- WV4C4N (R-3m, No. 166): r2SCAN volume per atom 9.2 A^3/atom
- Ga2La (P6/mmm, No. 191), +1% [1-100] uniaxial strain: r2SCAN average strain perpendicular to the loading direction -0.204 %